r²SCAN on HSE06 geometries predicts that an yttrium atom occupying a hafnium lattice site adjacent to a scandium atom occupying a hafnium lattice site ($\mathrm{Y_{Hf}}$–$\mathrm{Sc_{Hf}}$) in HZO (space group No. 7) (polar orthorhombic phase, Hf and Zr in alternate (001) planes, charge -1, spin 1/2, about C1 symmetry, nucleus: Hf with 7 O at 2.08 to 2.23 Å, 3.58 Å from the atom with the most spin) (remark: this charge is never the stable one) has a site spin magnetisation (Voronoi-cell integration) of -0.005 electrons.
HSE06 predicts that lithium in an interstitial position adjacent to a titanium atom occupying a hafnium lattice site ($\mathrm{Li_{i}}$–$\mathrm{Ti_{Hf}}$) in m-hafnium oxide (charge 0, spin 1/2, about C1 symmetry, nucleus: Hf with 7 O at 2.04 to 2.25 Å, 3.37 Å from the atom with the most spin) (remark: hardly checked against measurements for such a metal; the isotropic part lacks core polarization) has a ¹⁷⁷Hf isotropic hyperfine parameter a$_{iso}$ of 6.36 MHz and a ¹⁷⁷Hf dipolar HFC A$_{dip}$ (A∥ = A$_{iso}$ + 2A_dip) of -0.20 MHz.
HSE06 ΔSCF on r²SCAN+rVV10 geometries gives a C atom (in C5HCuF6O2; bonded to H and 2 C) of the adsorbed product of the step O-H* + Cu(hfac)2 → O-Cu(hfac)* + Hhfac on α-cristobalite SiO$_{2}$(101) slab with single (Q3) silanols at a coverage of 4.9 nm⁻² (coverage = 0.61/nm2) (remark: its lab check passed, but had no case like this; the product may have lower forms) a C 1s core ionization energy (relative to the vacuum level of the surface with no adsorbate, calibrated using one experimental peak) of 291.26 eV.
r²SCAN on r²SCAN+rVV10 geometries predicts that a surface Si atom (bonded to H and 2 Si, and to N of the adsorbate; 0.1 Å above the adsorbate-free surface's top heavy atom; one of 2 alike) beside reacted NO (inserted into a surface Si-Si bond) on H-covered Si(100)-p(2×1) with all dimers doubly occupied (one H per dimer Si) (coverage = 0.85/nm2) (remark: other products may be lower) has a ground-state Bader charge of Si of 1.30 e and an atoms-in-molecules (AIM) charge on Si with the core vacancy present and its charge counted of 0.30 e.